Simulation summary

At the HISS level, a Si dangling bond backed by two O and one Si near the SiO2/Si(111) interface (1.4 Å into the amorphous SiO2 from interface 1, total charge 0, reaction: Si• + HF → Si-F + H) (remark: one path at one site in one model; not checked against measurements) shows a ΔE_rxn (separated reactants → separated products) of -0.74 eV.
At the HISS level, an undercoordinated Ge site (one dangling bond, three bonds to Ge) near the interface of a nitrided GeO2 film with its Ge(001) substrate (0.9 Å into the Ge from interface 1, total charge 0, reaction: Ge• + H2 → Ge-H + H) (remark: one path at one site in one model; not checked against measurements) shows a ΔE_rxn (separated reactants → separated products) of 1.38 eV.